Formula, System, Method, Remark, Result
InGaZnO4 in a low-density amorphous state at 5.53 g/cm³, "O atom (bonded to 1 In and 2 Zn; 2.68 Å from the defect) at interstitial H (charge +1; as a hydroxyl; nearest metals Zn at 2.4 Å, Zn at 2.4 Å, Zn at 2.4 Å, Ga at 2.4 Å and In at 2.7 Å)", HSE06 on r²SCAN geometries, such values missed their lab check; a learned potential made the glass, quadrupole coupling C_Q of ¹⁷O 5.76 MHz
am-Ga2O3, "O atom (bonded to 3 Ga; 2.42 Å from the defect) at interstitial H (charge +1; as a hydroxyl; nearest metals Ga at 2.5 Å, Ga at 2.6 Å, Ga at 2.9 Å, Ga at 3.0 Å and Ga at 3.3 Å)", r2SCAN meta-GGA, such values missed their lab check; a learned potential made the glass, quadrupole coupling C_Q of ¹⁷O 5.27 MHz; field-gradient asymmetry η 0.48
amorphous 1:1:2 indium-gallium-zinc oxide, "O atom (bonded to 2 Ga and 1 Zn; 3.71 Å from the defect) at interstitial H (charge -1; as H on metal; nearest metals Zn at 1.7 Å, In at 1.9 Å, Zn at 3.2 Å, Ga at 3.3 Å and Ga at 3.3 Å)", r2SCAN meta-GGA, such values missed their lab check; a learned potential made the glass; usually not the lowest form at this charge, quadrupole coupling C_Q of ¹⁷O 5.21 MHz; field-gradient asymmetry η 0.15
amorphous 4:2:3 indium-gallium-zinc oxide, "O atom (neighbours Ga at 1.79 Å (which has 4 O), Zn at 2.03 Å (4 O), In at 2.06 Å (5 O); 2.32 Å from the defect) at an O vacancy (charge +2; the missing O was bonded to 2 In, 1 Ga and 1 Zn; nearest metals Ga at 2.1 Å, In at 2.4 Å, In at 2.5 Å, Zn at 2.7 Å and In at 3.0 Å)", HSE06 on r²SCAN geometries, such values missed their lab check; a learned potential made the glass, quadrupole coupling C_Q of ¹⁷O 6.05 MHz; field-gradient asymmetry η 0.72
amorphous 3:1:2 indium-gallium-zinc oxide, "O atom (bonded to 1 In, 1 Ga and 2 Zn; 3.08 Å from the defect) at interstitial H (charge -1; as H on metal; nearest metals In at 1.7 Å, In at 3.1 Å, In at 3.3 Å, Ga at 3.6 Å and Zn at 3.7 Å)", r2SCAN meta-GGA, such values missed their lab check; a learned potential made the glass; usually not the lowest form at this charge, quadrupole coupling C_Q of ¹⁷O 2.24 MHz; field-gradient asymmetry η 0.16
amorphous In-Ga-Zn oxide (In:Ga:Zn = 1:2:1), "O atom (bonded to 1 In, 1 Ga and 2 Zn; 3.42 Å from the defect) at interstitial H (charge -1; as H on metal; nearest metals Zn at 1.5 Å, Ga at 2.1 Å, In at 3.3 Å, Zn at 3.4 Å and Ga at 3.5 Å)", r2SCAN meta-GGA, such values missed their lab check; a learned potential made the glass; usually not the lowest form at this charge; includes a lasting rearrangement of the glass, quadrupole coupling C_Q of ¹⁷O 2.88 MHz; field-gradient asymmetry η 0.76
amorphous 2:1:1 indium-gallium-zinc oxide, "O atom (bonded to 3 In and 1 Zn; 3.07 Å from the defect) at an O vacancy (charge +2; the missing O was bonded to 3 In and 1 Zn; nearest metals In at 2.1 Å, In at 2.4 Å, Zn at 2.5 Å, In at 2.8 Å and Zn at 3.1 Å)", HSE06 on r²SCAN geometries, "such values missed their lab check; a learned potential made the glass; includes a lasting rearrangement of the glass; the sign means little, as η is near 1", quadrupole coupling C_Q of ¹⁷O -1.47 MHz
amorphous 2:1:2 indium-gallium-zinc oxide, "O atom (bonded to 2 In and 2 Zn; 3.45 Å from the defect) at interstitial H (charge +1; as a hydroxyl; nearest metals In at 2.6 Å, Zn at 2.7 Å, In at 2.7 Å, In at 2.7 Å and In at 2.8 Å)", r2SCAN meta-GGA, such values missed their lab check; a learned potential made the glass, quadrupole coupling C_Q of ¹⁷O -1.64 MHz; field-gradient asymmetry η 0.84
amorphous 5:1:3 indium-gallium-zinc oxide, "O atom (bonded to 3 In and 1 Zn; 2.70 Å from the defect) at an O vacancy holding one H (charge +1; as H on metal; the missing O was bonded to 2 In and 2 Zn; nearest metals Zn at 1.7 Å, In at 2.5 Å, In at 2.7 Å, Zn at 2.8 Å and Ga at 3.1 Å)", LAK on r²SCAN geometries, such values missed their lab check; a learned potential made the glass; includes a lasting rearrangement of the glass, quadrupole coupling C_Q of ¹⁷O 1.75 MHz
amorphous indium gallium oxide with an atomic In:Ga ratio of 3:1, "O atom (bonded to 2 In and 1 Ga; 2.77 Å from the defect) at interstitial H (charge -1; as H on metal; nearest metals In at 1.9 Å, In at 2.0 Å, In at 3.2 Å, In at 3.4 Å and In at 3.5 Å)", LAK on r²SCAN geometries, such values missed their lab check; a learned potential made the glass; usually not the lowest form at this charge, quadrupole coupling C_Q of ¹⁷O 4.05 MHz
amorphous 10:1:1 indium-gallium-zinc oxide, "O atom (bonded to 4 In; 2.98 Å from the defect) at an O vacancy (charge 0; the missing O was bonded to 3 In; nearest metals In at 1.7 Å, In at 2.1 Å, In at 2.1 Å, In at 3.1 Å and In at 3.6 Å)", HSE06 on r²SCAN geometries, such values missed their lab check; a learned potential made the glass, quadrupole coupling C_Q of ¹⁷O -1.44 MHz
amorphous 2:1:3 indium-gallium-zinc oxide, "O atom (bonded to 1 In and 3 Zn; 2.52 Å from the defect) at interstitial H (charge -1; as H on metal; nearest metals Zn at 1.6 Å, Zn at 1.7 Å, In at 2.9 Å, In at 3.1 Å and Zn at 3.3 Å)", LAK on r²SCAN geometries, such values missed their lab check; a learned potential made the glass; usually not the lowest form at this charge, quadrupole coupling C_Q of ¹⁷O -2.91 MHz
amorphous 4:1:1 indium-gallium-zinc oxide, "O atom (bonded to 4 In; 3.63 Å from the defect) at interstitial H (charge -1; as a hydroxyl; nearest metals In at 2.5 Å, Zn at 2.6 Å, In at 2.7 Å, In at 2.7 Å and In at 3.0 Å)", r2SCAN meta-GGA, "such values missed their lab check; a learned potential made the glass; it may ionize in a larger cell; metals trap two of the electrons, and in HSE06 such forms are almost never as stable as charge +1; the sign means little, as η is near 1", quadrupole coupling C_Q of ¹⁷O 2.28 MHz; field-gradient asymmetry η 0.97
amorphous indium zinc oxide with an atomic In:Zn ratio of 1:1, "O atom (bonded to 2 In and 2 Zn; to 2 In and 1 Zn without the defect; 2.86 Å from the defect) at interstitial H (charge -1; as H on metal; nearest metals In at 2.0 Å, In at 2.0 Å, Zn at 2.8 Å, In at 2.9 Å and In at 3.8 Å)", r2SCAN meta-GGA, such values missed their lab check; a learned potential made the glass; usually not the lowest form at this charge, quadrupole coupling C_Q of ¹⁷O 3.54 MHz; field-gradient asymmetry η 0.75
amorphous indium zinc oxide with an atomic In:Zn ratio of 1:5, "O atom (bonded to 4 Zn; 2.95 Å from the defect) at an O vacancy holding one H (charge +1; as H on metal; the missing O was bonded to 1 In and 3 Zn; nearest metals Zn at 1.9 Å, Zn at 2.0 Å, In at 2.4 Å, Zn at 2.8 Å and Zn at 3.1 Å)", r2SCAN meta-GGA, such values missed their lab check; a learned potential made the glass, quadrupole coupling C_Q of ¹⁷O 2.02 MHz; field-gradient asymmetry η 0.62